{"compound": "Tl3Y2AcTe6", "space_group": "C2/m", "method": "r2SCAN+rVV10", "average Bader volume of Tl [Å^3]": 32.6, "average Bader volume of Y [Å^3]": 16.9, "average Bader volume of Ac [Å^3]": 27.1, "average Bader volume of Te [Å^3]": 45.5}
{"compound": "Li₂Sr₂PuN₄", "space_group": "C2/m, #12", "method": "r2SCAN", "effective mass of electrons along the crystallographic b axis [mₑ]": 0.40}
{"compound": "YSc₂N", "space_group": "R-3m, #166", "method": "r2SCAN", "first-neighbor distance r(Sc–N) [Å]": 2.25, "first-neighbor distance r(Y–Y) [Å]": 3.29}
{"compound": "La7RuCl12", "space_group": "R-3", "system": "99Ru Mössbauer spectrum", "method": "r2SCAN+rVV10", "Ru Mössbauer isomer shift with respect to ruthenium metal [mm/s]": 0.64, "nuclear quadrupole coupling constant of ruthenium [mm/s]": -0.25, "Vzz at the Ru nucleus [×10²¹ V/m²]": -3.18, "asymmetry parameter of the electric field gradient at Ru": 0.00}